Simulation summary

r2SCAN run on tetragonal BiCuOSe [P4/nmm] finished: rms displacement along one axis at 298 K (Bi) = 0.100 Å, rms displacement along one axis at 298 K (Cu) = 0.144 Å, rms displacement along one axis at 298 K (O) = 0.092 Å, rms displacement along one axis at 298 K (Se) = 0.103 Å
r2SCAN run on triclinic NH4ZnBP2O8 [P-1] finished: rms displacement along one axis at 298 K (N) = 0.149 Å, rms displacement along one axis at 298 K (H) = 0.213 Å, rms displacement along one axis at 298 K (Zn) = 0.101 Å, rms displacement along one axis at 298 K (B) = 0.089 Å, rms displacement along one axis at 298 K (P) = 0.087 Å, rms displacement along one axis at 298 K (O) = 0.111 Å
r2SCAN run on orthorhombic Mg2ZnF6 [Pnnm] finished: rms displacement along one axis at 298 K (Mg) = 0.084 Å, rms displacement along one axis at 298 K (Zn) = 0.091 Å, rms displacement along one axis at 298 K (F) = 0.097 Å
r2SCAN run on orthorhombic Mg3Se2S [Immm] finished: rms displacement along one axis at 298 K (Mg) = 0.103 Å, rms displacement along one axis at 298 K (Se) = 0.084 Å, rms displacement along one axis at 298 K (S) = 0.087 Å